DFT results

K₂NaSb in Cmcm, #63, element: Na
functional: PBEsol, harmonic
Na RMS thermal displacement per Cartesian direction at 298 K from PBEsol: 0.227 Å